DFT (r2SCAN) gives interstitial O in monoclinic ZrO2 (P21/c) (net spin 1 μB at charge -1 and 0 μB at charge -2) (remark: one charge is never the lowest (negative U)) a total mass-weighted distortion ΔQ (-1/-2) of 3.56 amu^½ Å and a maximum atomic displacement between charge states -1 and -2 of 0.40 Å. a mean-field microkinetic model on r2SCAN+rVV10//rev-vdW-DF2 (worse than guessing on published processes) predicts that thermal ALD of Ir on Ir(211) using Ir(hfac)(CO)$_{2}$ followed by CH$_{3}$OH (doses: 10 Pa for 2 s then 100 Pa for 10 s, with 5 s purges, hfac: hexafluoroacetylacetonate) (remark: this model missed its lab check; every site acts as a step edge in the model; the precursor already loosens a ligand as it lands; the model has no sink for the precursor's carbon, so any that stays limits growth; no growth of Ir, with solid C favoured; that may be false, as this functional puts deposition too far uphill) has a net growth per cycle (GPC) of Ir at 100 °C of 0.00 atoms/nm², a net growth per cycle (GPC) of Ir at 200 °C of 0.0092 atoms/nm², a net growth per cycle (GPC) of Ir at 300 °C of 0.00 atoms/nm² and a net growth per cycle (GPC) of Ir at 400 °C of 0.038 atoms/nm². DFT (r2SCAN) gives interstitial Ar in HfZrO4 (P-1) (an ordered alloy) (remark: this charge state isn't settled) a r$_{min}$(Ar–O), charge state q = -1 of 2.39 Å. DFT (r2SCAN) gives an ordered alloy with In on 1 of 16 Ru sites in Ru (P63/mmc) (neutral Ru15In cell of symmetry P-6m2, in tension along [0001], other stresses relaxed) (remark: run without spin, though a magnetic state lies lower at the highest stress) an elastic strain energy per atom under a tensile strain of 15% of 276.3 meV per atom and an elastic strain energy per atom under a tensile strain of 17.5% of 335.7 meV per atom. DFT (r2SCAN) gives the Be–B complex (BeSi–BSi) in 4H-carborundum (P6$_{3}$mc) (4H phase, q = -1, Si lattice site with 4 Si–C distances of 1.89–1.90 Å) (remark: such values missed their lab check) an initial-state C 1s core-level shift ΔE$_{B}$ with respect to the perfect crystal for the atom at 1.4 Å from the defect centre of 1.09 eV, an initial-state C 1s core-level binding-energy shift relative to the perfect crystal (single atom 2.3 Å from the defect center, lower value of the 2 inequivalent sites at that distance) of -1.05 eV, an initial-state C 1s core-level shift (CLS, binding-energy scale) from pristine bulk for one atom in the shell 2.3 Å from the defect center, higher in value of the shell's 2 site classes of -0.99 eV, an initial-state chemical shift of the C 1s binding energy with respect to the defect-free host, averaged over 2 atoms located 2.4 Å from the center of the defect of -0.42 eV, an initial-state Si 2p core-level shift ΔE$_{B}$ with respect to the perfect crystal for the atom at 2.5 Å from the defect centre of -0.61 eV and an initial-state Si 2p core-level shift ΔE$_{B}$ with respect to the perfect crystal for the atom at 2.6 Å from the defect centre of -0.54 eV. hybrid DFT (HSE06) gives F on O's site next to La on Hf's site in monoclinic HfO2 (P21/c) (charge +1, spin 1/2, on the O site with 3 Hf at a mean 2.08 Å, about C1 symmetry, nucleus: Hf with 7 O at 2.01 to 2.32 Å, 2.11 Å from the atom with the most spin) (remark: the isotropic part lacks core polarization) an isotropic hyperfine coupling constant of ¹⁷⁷Hf of -24.5 MHz and a ¹⁷⁷Hf anisotropic hyperfine parameter b (A∥ = a + 2b) of 1.19 MHz. a mean-field microkinetic model on optB88-vdW//rev-vdW-DF2 (worse than guessing on published processes) predicts that three-step thermal ALD of MoSi$_{2}$ (MoBr$_{4}$ pulse, then SiH$_{4}$ pulse, then H$_{2}$ pulse) on Si-terminated hexagonal MoSi$_{2}$(10-11) (doses: 10 Pa for 2 s then 100 Pa for 10 s then 100 Pa for 10 s, with 5 s purges) (remark: this model missed its lab check; growth from the precursor alone may be false; some by-products' volatility is assumed; saturation is unsure, as dense layers rebuild the surface; self-limited growth, off the film's composition; the amount may depend on the film's assumed reach) has a net growth per cycle (GPC) of Mo at 200 °C of 5.3 atoms/nm² and a net growth per cycle (GPC) of Si at 200 °C of 7.1 atoms/nm². HSE06 on r2SCAN geometries gives an In atom (bonded to 6 O; 3.89 Å from the defect) at an O vacancy holding one H (charge +1; as H on metal; the missing O was bonded to 2 In and 1 Ga; nearest metals Ga at 2.0 Å, In at 2.3 Å, In at 2.7 Å, Zn at 3.7 Å and Ga at 3.8 Å) in amorphous indium gallium zinc oxide with an atomic ratio of In:Ga:Zn = 10:1:1 (remark: such values missed their lab check, which had only other elements; a learned potential made the glass) a quadrupole coupling constant C_Q of ¹¹⁵In of 106 MHz.